Q: What does r2SCAN give for ordered PtTa$_{0.75}$Nb$_{0.25}$ (I4/mmm, #139) (in the Pt$_4$NbV$_3$ lattice)?
A: The mean distance to the nearest neighbour is 2.713 Å and the mean distance from the Ta site to its 12 nearest neighbours is 2.742 Å.

Task: estimate the r2SCAN result for PbSnSi$_2$O$_8$ (C2/m, #12) (in the SnGeSi$_2$O$_8$ lattice).
Answer: mean distance to the nearest neighbour 1.783 Å and mean distance from the Pb site to its 6 nearest neighbours 2.057 Å